DFT results

molybdenum disilicide [No. 139], Ca_Mo center, rich limits set by the pure elements or spontaneous vacancies, ignoring other compounds
functional: r²SCAN
remark: not checked against measurements; may not be converged with the cell's size
dissolution energy of Ca from bulk Ca (Mo-rich): 4.85 eV
dissolution energy of Ca from bulk Ca (Si-rich): 3.44 eV

purple plague [No. 225], Be_Au center
functional: PBEsol on r2SCAN geometries
remark: not checked against measurements
defect formation energy of dissolved Be, chemical potentials fixed by bulk Be and bulk Au: 1.78 eV

trinickel silicide [No. 221], Y_Ni center
functional: r²SCAN
remark: not checked against measurements
defect formation energy of dissolved Y, chemical potentials fixed by bulk Y and bulk Ni: 2.50 eV

rhodium aluminide [No. 221], bound P–vacancy pair, with the vacancy on the Rh site,, P next to 8 Al and 6 Rh, including the vacancy's formation, P taken from PH3 with release of H2, removed Rh referred to the pure element
functional: r2SCAN+rVV10 on rescaled r2SCAN geometries
remark: not checked against measurements
dissolution energy neglecting zero-point vibrations: 3.65 eV
solution energy E_sol with r²SCAN ZPE: 3.44 eV

ruthenium aluminide [No. 221], Cd_Ru center, rich limits set by the pure elements or spontaneous vacancies, ignoring other compounds
functional: PBEsol on r2SCAN geometries
remark: not checked against measurements
dissolution energy of Cd from bulk Cd (Ru-rich): 0.97 eV
dissolution energy of Cd from bulk Cd (Al-rich): -0.29 eV

ruthenium interstitial in amorphous As2Se3, charge +1, Fermi level at mid-gap, mean over cells' lowest sites
functional: DD-PBE0 on r2SCAN geometries
remark: not checked against measurements; a learned potential made the glass; the guest binds to a flaw of the glass in some cells
solution energy relative to an isolated Ru atom: -5.88 eV

a-SiOₓ with x = 1.75 and one extra Ga atom, charge +1, Fermi level at mid-gap, mean over cells' lowest sites
functional: DD-PBE0 on r2SCAN geometries
remark: not checked against measurements; the glass is a bond-switching model
solution energy relative to an isolated Ga atom: -1.11 eV

NbSi2 [P6222], interstitial Cr
functional: r²SCAN
remark: not checked against measurements
E_sol(Cr) vs. bulk Cr: 2.96 eV

diniobium nitride [No. 162], vanadium interstitial
functional: optB86b-vdW on r2SCAN geometries
remark: not checked against measurements; it pushes an atom of N off its site
E_sol(V) vs. bulk V: 5.56 eV

tantalum nitride [No. 189], substitutional vanadium impurity at the Ta site, the lowest of the inequivalent sites
functional: PBEsol on r2SCAN geometries
remark: not checked against measurements; may not be converged with the cell's size
defect formation energy of dissolved V, chemical potentials fixed by bulk V and bulk Ta: 0.41 eV

dinickel silicide [No. 62], Li_Ni center, the lowest of the inequivalent sites
functional: RPBE on r2SCAN geometries
remark: not checked against measurements
defect formation energy of dissolved Li, chemical potentials fixed by bulk Li and bulk Ni: 0.35 eV

manganese interstitial in amorphous Si3N4, charge +2, Fermi level at mid-gap, mean over cells' lowest sites
functional: DD-PBE0 on r2SCAN geometries
remark: not checked against measurements; a learned potential made the glass; the guest binds to a flaw of the glass in some cells; the glass settled further in some cells
solution energy relative to an isolated Mn atom: -2.48 eV

titanium disilicide [No. 63], Fe_i center
functional: r²SCAN
remark: not checked against measurements
E_sol(Fe) vs. bulk Fe: 0.40 eV

Ta2AlC [No. 194], Ag_i center
functional: optB86b-vdW on r2SCAN geometries
remark: not checked against measurements
E_sol(Ag) vs. bulk Ag: 2.15 eV

Mo3Al [No. 223], bound Ar–vacancy pair, with the vacancy on the Al site,, Ar next to 12 Mo, including the vacancy's formation, Ar taken from Ar gas, removed Al referred to the pure element
functional: RPBE on rescaled r2SCAN geometries
remark: not checked against measurements
dissolution energy neglecting zero-point vibrations: 10.19 eV
solution energy E_sol with r²SCAN ZPE: 10.22 eV

hafnium carbide [No. 225], Mn_i center
functional: PBEsol on r2SCAN geometries
remark: not checked against measurements
E_sol(Mn) vs. bulk Mn: 6.58 eV